DFT results

Compound	Space group	System	Functional	Result
PtAg3	Pm-3m	In substituting for Ag, 1 in 24	DFT-PBEsol	density of states within about 0.4 eV of the Fermi level 0.272 states/eV per atom
VNi	P4/nmm	neutral Ni-on-V antisite, 32-atom cell	DFT-PBEsol	density of states within about 0.4 eV of the Fermi level 1.021 states/eV per atom; spin polarisation near the Fermi level -0.10 %; net spin moment of the cell 0.205 μB; largest spin moment on one atom 0.066 μB
Zr2TiGe2(101) surface	P4/mbm, tetragonal	film thickness 11.6 Å	DFT-r2SCAN	density of states within about 0.2 eV of the Fermi level 0.907 states/eV per atom
CrRu5	Cm	(010) surface, 5.3 Å film	DFT-PBEsol	surface energy 3.61 J/m2